Calculated properties

Compound & Symmetry & Method & Mean electron mass [m_e] \\
\hline
trigonal CdZn$_2$S$_3$ & P3m1, trigonal & PBEsol & 0.15 \\
orthorhombic CsLuTi$_2$O$_6$ & Amm2, orthorhombic & AM05 & 1.69 \\